DFT results

With mBJ, we obtain for GeZr2TiO8 [Pmm2] a calculated smallest valence-to-conduction band gap at the same k-point of 3.553 eV.